Simulation summary

crystal	system	method	remark	solute binding energy at the most stable site relative to a substitutional site in bulk Al, negative if bound [eV]
Mg at the Σ19 (331)[1-10] symmetric tilt grain boundary in fcc Al	one solute atom per 0.87 nm²	DFT (r2SCAN)	this method missed its lab check	-0.26